| formula | symmetry | system | theory | remark | result |
|---|---|---|---|---|---|
| gaseous W(SiCl3)Cl4 | - | - | ωB97M-V//ωB97X-D3(BJ) | - | ground-state spin multiplicity 2 |
| bare a-Al₂O₃ | - | S atom (bonded to 2 H, and to Al of the surface; donating an H bond to O) of intact adsorbed H2S, coverage 0.90 per nm² | r²SCAN ΔSCF on r²SCAN+rVV10 geometries | its lab check passed, but had no case like this; one small patch, and a learned potential made the glass; at best metastable, as a reacted form is lower | core-level S 2p3/2 binding energy (from the vacuum level of the adsorbate-free surface, calibrated to one measured line) 170.59 eV |
| elementary step N(CH₃)₃* + * → CH₃N(CH₂)CH₃* + H* on RuAl(100) with Al termination | - | - | harmonic transition-state theory on r²SCAN+rVV10//rev-vdW-DF2 | the same calculation in rev-vdW-DF2 missed its lab check on barriers | log10 of the forward rate constant in s⁻¹ (200 °C) -1.1; log10 of the forward rate constant in s⁻¹ (300 °C) 1.3; log10 of the forward rate constant in s⁻¹ (400 °C) 3.0; log10 of the backward rate constant in s⁻¹ (300 °C, per site at unit coverages) 1.9; log10 of the reaction probability per collision from the gas (300 °C) -6.9 |
| SiMe3(NEt2) adsorbed on bare Mo(110) | - | coverage 0.89 per nm², intact | r²SCAN+rVV10 | this method missed its lab check | adsorption energy (negative if bound) -1.18 eV |
| gas-phase reaction Al(OMe)3 + H2S → Al(OMe)2(SH) + MeOH | - | - | transition-state theory on ωB97M(2)//PBE0-D3(BJ) | not checked against measurements; the saddle lies below the separated products; the reactants first form a complex; the barrier from the reactants' complex may be much higher | log10 of the rate per molecule in s⁻¹ under 100 Pa of the co-reactant (200 °C) 4.0; log10 of the rate per molecule in s⁻¹ under 100 Pa of the co-reactant (300 °C) 3.8; log10 of the rate per molecule in s⁻¹ under 100 Pa of the co-reactant (400 °C) 3.6 |
| Ruddlesden-Popper Sr₃Ti₂O₇ supercell (2 f.u.) in which Pb replaces 4 of the Sr atoms | - | lowest arrangement found, stress-free, space group P-1, the ideal Ruddlesden-Popper cell's axes a ≤ b | DFT-LDA | not checked against measurements; functionals give different space groups | lattice constant a 3.848 Å; lattice constant b 3.962 Å; lattice constant c 20.224 Å; volume per formula unit 153.32 Å³; mean bond angle at the anions that join octahedra 171.2 degrees; largest deviation of a cell angle from 90° 6.1 degrees |
| glassy Si₃N₄ | - | reaction Si-N + H2S → Si-SH + H-N of one molecule with one Si-N bond, mean over 3 typical bonds | rev-vdW-DF2 on r²SCAN+rVV10 geometries | the same calculation in r2SCAN+rVV10 missed its lab check on reaction energies; a learned potential made the glass; many such bonds gave no path; at some sites the attacked bond doesn't fully break | reaction energy (from the free gas and the empty glass, negative if favourable) 2.93 eV |
| 4H-SiC | P63mc | P on Si's site next to interstitial C, 4H polytype, charge 0, spin 1/2, on the hexagonal site of Si, about Cs symmetry, nucleus: P with 4 C at 1.67 to 1.82 Å, part of the defect, 1.67 Å from the atom with the most spin | PBEsol on HSE06 geometries | the isotropic part lacks core polarization; in a test radical the isotropic part was over 25% off the all-electron value | isotropic ³¹P hyperfine coupling a -38.4 MHz; axial ³¹P hyperfine coupling b (A∥ = a + 2b) -3.55 MHz |